DFT results

rigid-ion Morse (force field) predicts that Ca3Fe2O6 (space group I4/mmm) has a lowest Γ-point phonon frequency excluding acoustic modes (imaginary reported as negative) of 65.27 1/cm.